Within ωB97X-D3(BJ), the product-side complex on the gas-phase ligand-exchange pathway from Ta(CH3O)5 + SiH2Cl2 to Ta(CH3O)4Cl + SiH2ClOCH3 (singlet) is found to have a length of the Ta–O bond that is cleaved in the reaction of 2.19 Å, a Mayer bond order for the tantalum–oxygen bond that undergoes cleavage in the reaction of 0.40, a length of the Si–Cl bond that is cleaved in the reaction of 3.56 Å, a Mayer bond order for the silicon–chlorine bond that undergoes cleavage in the reaction of 0.00, a Ta–Cl separation for the bond created by the reaction of 2.42 Å and a Mayer bond order of the new Ta–Cl bond made by the reaction of 0.96.